When the reaction Ru(chd)(CO)3 → Ru(chd)(CO)2* + CO (Ru(chd)(CO)3 = tricarbonyl(1,3-cyclohexadiene)ruthenium) at a full inhibitor layer of acetic acid (bound by AcOH + OH* → C2H3O2* + H2O; 3.4 per nm²) on amorphous SiO2 with 4.1 OH per 100 Å² of surface (at a gas pressure of 10 Pa, in a 1.45 nm² simulation cell) is calculated with transition-state theory on optB88-vdW//r2SCAN+rVV10 (remark: not checked against measurements; one patch of a glass that a learned potential made; the slab has a lower form; with estimated vibrations), the Arrhenius parameter Ea for the rate constant from the adsorbed state at 250 °C is 1.54 eV, the log10 of the forward rate constant from the adsorbed state (s⁻¹) at 250 °C is -0.9, the log kb (base 10, backward reaction, s⁻¹) at 250 °C is 10.6, the Ea,des of the gaseous product at 250 °C (Arrhenius) is 0.34 eV, the log10[k_des(product) (s⁻¹)] at 250 °C is 10.1 and the log10 γ (γ = reaction probability per collision) at 250 °C is -11.6.